Calculated properties

formula & symmetry & system & method & average volume per atom [Å^3/atom] \\
\hline
NpRh$_{2}$Sn & #225 & no spin & DFT (r2SCAN) & 18.0 \\
Li2MgF4 & Imma & - & r²SCAN+U & 10.0 \\
BaAgInP2 & I-4m2 & - & r²SCAN+rVV10 & 23.7 \\
Cu$_{3}$MnFeS$_{4}$ & #121 & - & DFT (r2SCAN) & 17.4 \\
Na$_{3}$Li$_{2}$Co$_{3}$N$_{3}$ & #189 & - & DFT (r2SCAN) & 14.3 \\
SrFe2O(BO3)2 & R-3 & - & DFT (r2SCAN) & 15.1 \\
CePd2P2 & I4/mmm & - & DFT (r2SCAN) & 17.2 \\
Cs$_{2}$RbSbBr$_{6}$ & #225 & - & HSEsol & 42.2 \\
iron tetrachloride & #10 & - & r²SCAN+rVV10 & 22.5 \\
Hf2Ti3Nb3Ge2 & I-4m2 & - & DFT (r2SCAN) & 17.8 \\
La$_{2}$CuNiO$_{4}$ & #139 & - & DFT-PBE & 13.4 \\
NpCm$_{2}$Si$_{2}$ & #127 & - & DFT (r2SCAN) & 24.4 \\